Computed values

(0001)-oriented Hg3UCl12 surface (P-31m, No. 162) | HSE06, with the vacuum from r2SCAN+rVV10 | HSE06 ionization potential 8.40 eV | hybrid-functional (HSE06) electron affinity at the most stable facet 5.63 eV
CdAl$_2$Te$_4$ (P$\bar{4}$2m, No. 111), (100) surface plane | HSE06, with the vacuum from r2SCAN+rVV10 | HSE06 ionization potential 6.51 eV | hybrid-functional (HSE06) electron affinity at the most stable facet 4.23 eV